First-principles data

NiPtCoSi3 (Pmm2) by PBEsol -> formation energy -0.42 eV atom⁻¹
ordered Zn0.2Mg0.8S0.4Se0.6 (I-4m2) by r2SCAN -> D_calc 3.208 g/cm3, mean NN distance 2.483 Å, length of lattice vector a 4.075 Å, lattice constant c 28.90 Å, Mg-site bond length averaged over the 4 nearest neighbours 2.529 Å
GaSbO4 (gallium antimonate) (C2/m) by CHGNet 0.3.0+D3(BJ) (machine-learned potential) (remark: without LO-TO splitting) -> highest optical phonon frequency at Γ 831 cm-1
C18H10S4 (P-1) by HISS -> electron effective mass 0.77 m_0
CoIr2Nb (Ama2) by HSEsol+SOC -> computed E_gap 0.00 eV
Y4AsSb2Se (Cmmm) by PBEsol -> N(E) within ~0.4 eV of E_F 0.266 states/eV per atom, energy relative to the P2/m ordering 19.83 meV atom⁻¹
Ni2Nb3 (P63/mmc), +1.12% shear deformation between [11-20] and [0001] by HSE06 -> N(E) within ~0.2 eV of E_F 0.733 states/eV per atom, strain-induced change in total energy 0.485 meV atom⁻¹, τ 0.858 GPa
LaAlO3 (lanthanum aluminum oxide) (Pm-3m), at the lattice parameters of LaGaO3 by HSE06+BSE -> reflectance at 589 nm 14.06 %, index of refraction n for 589 nm light 2.200; vs observed: unstrained LaAlO3 (phase not stated): refractive index 4.98 (at 299792 nm, at 1 THz)
PtWTiSi3 (Amm2) by r2SCAN -> formation energy -0.29 eV atom⁻¹
ordered Cd0.75Zn0.25Se0.625Te0.375 (P3m1), +0.75% shear deformation between [0001] and [1-100] by PET-MAD-S 1.6 (machine-learned potential) -> strain-induced change in total energy 0.061 meV atom⁻¹, τ 0.093 GPa
ScIn4 (P21/m), on the lattice of YIn4 by HSE06 -> computed E_gap 0.00 eV
CoCr8ScSi2 (I41/amd) by PBE -> total magnetic moment per atom 0.00 μB per atom
Cd4PbS3Se2 (Imm2) by HSE06 -> formation energy -0.67 eV atom⁻¹
CrWPt6 (P-6m2) by PBEsol -> average volume per atom 14.8 Å³ per atom
ZnIrFeTi (F-43m), moments at tetrahedral angles by r2SCAN -> N(E) within ~0.4 eV of E_F 0.869 states/eV per atom, highest spin magnetic moment among all atomic sites 2.741 Bohr magnetons
AlHf3N2 (Immm) by r2SCAN -> formation energy -0.99 eV atom⁻¹
GaCrInF6 (C2) by PBEsol -> Θ_D (elastic) 222.8 K
Cu5La (F-43m) by PET-OMAD-S (machine-learned potential) -> frequency of the lowest Γ-point optical mode (negative values denote imaginary frequencies) 85.77 cm-1
FeMg2O4 (Cmmm), parallel spin configuration by r2SCAN -> N(E) within ~0.4 eV of E_F 0.146 states/eV per atom, near-E_F spin polarization -97.43 %, highest spin magnetic moment among all atomic sites 1.914 Bohr magnetons
Ni3PtCo2Fe4 (Amm2), pressurized to 9 GPa by r2SCAN -> total magnetic moment per atom 1.73 μB per atom
CrNi2Se4 (P-42m) by r²SCAN+rVV10 -> computed E_gap 0.00 eV
ordered ZnS0.25Se0.5Te0.25 (P-4m2) by PBEsol -> electron effective mass 0.10 m_0
Ga5Ni2Pt2Ru (P4mm) by MVS -> computed E_gap 0.00 eV
NbW5Mo (Fmm2), -1% biaxial strain in the (010) plane by HSE06 -> computed E_gap 0.00 eV
B2 RhAl (Pm-3m), -1.5% biaxial strain in the (001) plane by AM05 -> N(E) within ~0.2 eV of E_F 0.313 states/eV per atom, mean Fermi speed 5.272 10⁵ m/s, strain-induced change in total energy 6.373 meV atom⁻¹, average in-plane stress (tensile positive) -4.629 GPa
GaAlBP3 (Cm) by MS0 -> formation energy -0.45 eV atom⁻¹
CsRbIrCl4Br2 (I-4m2) by GAM -> total magnetic moment per atom 0.11 μB per atom
NbLi3S2Se2 (Cmm2) by HSE06 -> average volume per atom 29.5 Å³ per atom
Fe3Sr2O5 (Immm) by MACE-MPA-0 (machine-learned potential) -> frequency of the lowest Γ-point optical mode (negative values denote imaginary frequencies) 36.37 cm-1
SnO (Pca21), +3% uniaxial strain along [100], other dimensions held by DSH -> computed minimum direct energy gap 2.763 eV, median photon energy of the optical transitions 5.413 eV; vs observed: unstrained SnO (P4/nmm): smallest direct gap 2.5 eV
Fe3Al (triiron aluminide) (I4/mmm), FM state by OFR2 -> N(E) within ~0.2 eV of E_F 0.824 states/eV per atom, near-E_F spin polarization -51.90 %, highest spin magnetic moment among all atomic sites 2.346 Bohr magnetons; vs observed: Fe3Al (phase not stated): ordered moment 1.5 μB (for Fe, 0 K, site A)
Na3LuCl6 (R3) by PET-OMat-S (machine-learned potential) -> formation energy -2.18 eV atom⁻¹